First-principles data

crystal & space group & system & functional & remark & result \\
\hline
amorphous Al2O3 with 7.2 OH per nm² & - & reaction C2H2N3* + H* → triazole at a full inhibitor layer of 1,2,4-triazole (bound by triazole + OH* → C2H2N3* + H2O; 2.7 per nm²), 1.11 nm² cell & r²SCAN+rVV10 & one patch of a glass that a learned potential made; the slab has a lower form & H–N separation at the saddle point for the bond that forms 1.24 Å; d$_{TS}$(O–H) of the bond cleaved in the reaction 1.45 Å; lower limit on the imaginary-mode wavenumber at the TS 1137 1/cm \\
gas-phase dissociative electron attachment e⁻ + Zr(NHMe)(OMe)3 → Zr(OMe)3⁻ + NHMe & - & - & r²SCAN-D4//ωB97X-D3(BJ) & not checked against measurements & thermodynamic energy threshold E$_{thr}$ at 0 K 3.46 eV \\
loss of one Br atom from adsorbed WOBr$_{2}$ to the W(110) surface, leaving WOBr* and Br* & - & - & RPBE//rev-vdW-DF2 & this method puts whole depositions too far uphill & reaction energy with each species adsorbed separately -1.18 eV \\
gas-phase reaction SeH(OMe) → SeH2 + HCHO & - & - & transition-state theory on r²SCAN-D4//ωB97M-V & not checked against measurements & log10 k∞ (s⁻¹) at 200 °C -12.6; log10 k∞ (s⁻¹) at 300 °C -8.2; log10 k∞ (s⁻¹) at 400 °C -5.1 \\
Zn$_{2}$SiO$_{4}$ with an amorphous structure & - & reaction Si-O + H2O → Si-OH + H-O of one molecule with one Si-O bond, at one 1.59 Å bond picked for a low product, with the attacked Si bonded to 4 O, and the leaving O to 1 Si and 1 Zn at an angle of 145° to the bond & r²SCAN on r²SCAN+rVV10 geometries & the same calculation in r2SCAN+rVV10 missed its lab check on reaction energies; a learned potential made the glass; other bonds change too; the search is unsure in glasses with a metal; the molecule splits at another bond first & energy change on reaction, starting from the free gas and the gas-free glass (negative when favoured) -1.83 eV \\
an O vacancy near the interface of monoclinic HfO2(001) on amorphous SiO2 & - & 0.2 Å into the monoclinic HfO2 from interface 1, total charge +2, reaction: H in the O vacancy + H on a nearby anion → the vacancy + H2 & HSE06 & one path at one site in one model; the bonds that change differ from those named; may include a change elsewhere in the stack; more than one step, with one saddle converged; not checked against measurements & E$_{a}$ (forward) 2.52 eV; reverse energy barrier 4.18 eV \\
Al & Fm-3m & Ru-H pair (Ru on Al's site and interstitial H), 108-site supercell, 3.34 Å apart, sharing 3 host neighbours, H beside 6 Al & r2SCAN & - & relaxation volume change ΔV$_{rel}$ on pairing -1.5 Å3; maximum host-atom displacement 0.08 Å; Ru Bader charge -3.19 e; minimum Ru-Al distance 2.74 Å; offset Δr(Ru) from the lattice site 0.01 Å; H Bader charge -1.46 e \\
CoAl thermal ALD on Al/Co-terminated CoAl(110) with Co(Me-amd)2/purge/Al(C$_{2}$H$_{5}$)$_{3}$/purge cycles & - & doses: 10 Pa for 2 s then 100 Pa for 10 s, with 5 s purges, Me-amd: N,N'-dimethylacetamidinate & a mean-field microkinetic model on rev-vdW-DF2 (worse than guessing on published processes) & this model missed its lab check; the model has no sink for the precursor's carbon, so any that stays limits growth; no growth of CoAl, with solid C favoured; that may be false, as this functional puts deposition too far uphill & net growth per cycle of aluminum at a deposition temperature of 100 °C 0.00 atoms/nm²; net growth per cycle of cobalt at a deposition temperature of 100 °C 0.00 atoms/nm² \\
dissociative electron capture by Te(OH) to form Te + OH⁻ in the gas phase & - & - & r²SCAN-D4//ωB97X-D3(BJ) & not checked against measurements & thermodynamic energy threshold E$_{thr}$ at 0 K 0.99 eV \\
dication [Ru(C$_{2}$H$_{7}$O$_{7}$P$_{2}$)(H$_{2}$O)$_{5}$]²⁺ in water & - & octahedral, doublet, ligand bound by 1 phosphoryl O, protonated at alcohol O and phosphoryl O ×3; ligand, in any protonation state: 1-hydroxyethane-1,1-diphosphonate & ωB97M-V/SMD//B3LYP-D4 with no outer waters & - & net atomic charge of ruthenium from intrinsic atomic orbitals 1.42 e; intrinsic atomic orbital charge on the 1-hydroxyethane-1,1-diphosphonate ligand -0.37 e; mean net charge per inner-sphere water molecule in the intrinsic atomic orbital basis 0.19 e; maximum hydrogen IAO charge 0.453 e; Ru spin population 0.92 \\
atomic hydrogen adsorbed on the Ru(0001) surface at a cyclopentadienyl precoverage of 2.5 nm⁻² & - & 1.59 nm² cell & optB88-vdW//rev-vdW-DF2 & the same calculation in rev-vdW-DF2 missed its lab check on clean surfaces; the clean surface's cell may differ in width & adsorption energy relative to that on the clean surface (positive = destabilized) -0.11 eV \\
gas-phase CO⁺ formation via e⁻ + SiH$_{2}$(CO) → SiH$_{2}$ + CO⁺ + 2e⁻ & - & - & PBE0-D3(BJ)//ωB97X-D3(BJ) & not checked against measurements & thermodynamic energy threshold E$_{thr}$ at 0 K 15.33 eV \\
amorphous HfO$_{2}$ film surface carrying 6.7 fluorine atoms per nm² & - & etch step *HfF4 + *O + HF(g) + H2O(g) → *HfF4-F + *O-H + H2O(g) (HF splitting its H-F bond over HfF4 and O, with H2O as the proton's relay), at a site where one Hf atom starts bonded to O at 1.96, O at 2.03, O at 2.03, F at 2.16, F at 2.18, F at 2.25, F at 2.43 Å, 1.19 nm² cell & RPBE//r²SCAN+rVV10 & not checked against measurements; a barrierless path may exist; a higher saddle may lie on the way; one patch of a glass that a learned potential made; one site of one small amorphous model; the saddle covers only a later part of the step; the surface is metastable, as it has a lower form & activation barrier relative to the adsorbed state -0.12 eV; transition state energy with respect to the separated reactants -0.75 eV \\
In-doped wurtzite Al$_{0.67}$Sc$_{0.33}$N with In on 4.17% of cation sites & - & stress-free, one quasi-random Al30Sc16In2N48 cell & r2SCAN & the same calculation in r2SCAN+rVV10 missed its lab check & ε$_{∞}$,⊥ 5.03; high-frequency relative permittivity ε$_{∞}$ along c 5.29 \\
hydroxylated (-111) surface of monoclinic ZrO$_{2}$, with 4.5 bridging OH groups per nm² & - & MoO2Cl2 adsorbed on a full inhibitor layer of butylphosphonic acid (bound by BuPO3H2 + OH* → PC4H10O3* + H2O; 4.5 per nm²), less one molecule per cell,, 1.33 nm² cell & r²SCAN+rVV10 & the reference layer relaxed to a lower form & closest approach of the molecule's Mo to any surface O atom 1.97 Å; closest approach of the molecule's O to any surface Zr atom 2.36 Å; elevation of the precursor's Mo above the highest non-hydrogen atom of the undisturbed layer -5.4 Å; net molecular charge in the adsorbed state (Bader partitioning) -0.29 e \\
gas-phase dissociative electron attachment e⁻ + GeF(dmamp) → GeF⁻ + dmamp & - & dmamp: 1-dimethylamino-2-methyl-2-propoxo & ωB97M-V//ωB97X-D3(BJ) & not checked against measurements & thermodynamic energy threshold E$_{thr}$ at 0 K 3.82 eV \\
encounter complex of RhCl(CO) and CH$_{3}$CH$_{2}$I en route to the oxidative-addition product Rh(C$_{2}$H$_{5}$)ClI(CO) in the gas phase & - & triplet & ωB97X-D3(BJ) & - & molar entropy at 298 K and 1 bar referenced to the isolated reactants -138.5 J/(mol K); net charge of the first reactant fragment from Hirshfeld population analysis -0.18 e; net spin population (α − β) on the first reactant moiety 1.87 \\
Mo(CO)6 adsorbed on H-terminated Si(100)-(2×1) with one H per dimer atom & - & coverage 0.85 × 10¹⁴ cm⁻², molecular state & CCSD(T)-corrected RPA+rSE//r²SCAN+rVV10 & not checked against measurements & adsorbate binding energy E$_{b}$ (more negative = stronger binding) -0.44 eV \\
gaseous ZrH2⁺ & - & doublet, cation of: zirconium dihydride & ωB97X-D3(BJ) & - & q$_{Hirshfeld}$(Zr) 1.25 e; charge on each hydrogen atom by Hirshfeld partitioning -0.12 e; Hirshfeld N$_{α}$ − N$_{β}$ for the Zr atom 1.00; unpaired spin population on each hydrogen from Hirshfeld analysis 0.00 \\
a-SiO$_{2}$ with OH coverage of 4.1 nm⁻² & - & surface O atom (bonded to Si, and to Hf of the adsorbate; 0.3 Å below the adsorbate-free surface's top heavy atom; one of 2 alike) beside the adsorbed product of the step O-H* + O-Hf(OH)3* → (O)2Hf(OH)2* + H2O (earlier: HfCl4 binds at O-H and loses Cl as HCl, then H2O replaces the grafted group's Cl with OH, releasing HCl (three times)), coverage 0.69 per nm² & r²SCAN+rVV10 & one small patch, and a learned potential made the glass; the surface is metastable, as it has a lower form; the product may have lower forms & O-Si bond distance 1.61 Å; length of the O-Hf bond to the adsorbed species 2.00 Å \\
capacitor at V = 0 (film: wurtzite Al$_{0.67}$Sc$_{0.33}$N (0001), both electrodes: RhAl (001) with Al termination) & - & 8 cation planes thick, ordered alloy with zigzag chains of the rarer cation, CsCl-type RhAl strained to fit the film, abrupt single-domain model & PBEsol with a finer k-mesh on r²SCAN+rVV10 geometries & the same calculation in r2SCAN+rVV10 missed its lab check; the electrode is strained by up to 5.3%; a band edge may be pinned at the Fermi level; includes any change in the interface's bonding & change in electron barrier height on polarisation reversal (pointing away from the electrode minus towards it) -1.00 eV \\
diamond (carbon) & - & substitutional Rh impurity, in its lowest form at each charge & HSE06 & - & P$_{min}$ (q = 0), lowest principal value of the elastic dipole tensor P$_{ij}$ (P > 0 for expansion) 30.9 eV; intermediate eigenvalue of the elastic dipole tensor in charge state 0 (positive for lattice expansion) 30.9 eV; largest principal value of the elastic dipole tensor in charge state 0 (positive for lattice expansion) 43.5 eV \\
tetragonal barium titanate & P4mm, no. 99 & Ti-site Hf & r2SCAN & the perfect host is probably unstable at 0 K; this charge state isn't settled & nearest-neighbor Hf-O distance (charge state +1) 2.02 Å; displacement of Hf from the lattice site in charge state +1 0.08 Å \\
gaseous Si(NH2)2 & - & name: diamidosilicon & r²SCAN-D4//ωB97X-D3(BJ) & not checked against measurements & ionisation energy (vertical) 8.53 eV; adiabatic ionisation potential (AIP) 7.97 eV \\